| compound | symmetry | system | theory | density of states within about 0.4 eV of the Fermi level [states/eV per atom] |
|---|---|---|---|---|
| monoclinic ZrNbTe₄ | C2/m | neutral Te-on-Nb antisite defect (Te_Nb), supercell of 36 atoms | rev-vdW-DF2 | 0.504 |